Computed values

We ran SevenNet-0+D3(BJ) (machine-learned potential) on a freestanding sheet of Pd₂GeO₆ (C2/m) (2 ML) and found that its cleavage energy Ecl is 0.24 J/m2.
When a sheet of Sn2S3Se (C2/m) (2 layers) is calculated with rev-vdW-DF2, the cleavage energy Ecl is 0.29 J/m2.